substitutional vanadium at the W site with an adjacent H adatom in free-standing monolayer 2H-WSe2 / HSE (remark: the same atoms are lower as another defect; such sites, shapes and spins missed their lab check) / V–Se bond length to the nearest neighbor (q = -1) 2.45 angstrom / Bader charge on V (q = -1) 1.29 e / H–Se bond length to the nearest neighbor (q = -1) 1.50 angstrom / h_H above the outer atomic plane (q = -1) 1.10 angstrom / Bader charge on H (q = -1) -0.09 e